{"formula": "α-cristobalite SiO2(101) with 4.9 single silanols per nm²", "case": "reaction O-H* + SiMe3(OEt) → O-SiMe3* + EtOH (first ligand exchange), 1.63 nm² cell", "xc": "HSE06-D3(BJ)//r2SCAN+rVV10", "remark": "r2SCAN+rVV10 missed its lab check on barriers", "activation energy with respect to the adsorbed reactant [eV]": 1.35, "TS energy vs. separated reactants [eV]": 0.42, "ΔE‡_rev (adsorbed products) [eV]": 1.83, "overall activation energy, largest rise from any state to a later one, with desorption included [eV]": 1.35}
{"formula": "Si(111), with one H on each top Si atom", "case": "etch step (*Si)SiI3 + HF(g) + H2O(g) → *SiH + H2O(g) + SiI3F(g) (HF breaking the last Si-Si back bond, with H2O as the proton's relay), 1.15 nm² cell", "xc": "HSE06-D3(BJ)//r2SCAN+rVV10", "remark": "r2SCAN+rVV10 missed its lab check on barriers; the saddle covers only part of the step", "reaction barrier measured from the adsorbed initial state [eV]": 2.22, "ETS (relative to separated reactants) [eV]": 1.44, "ΔE‡_rev (adsorbed products → TS) [eV]": 2.46}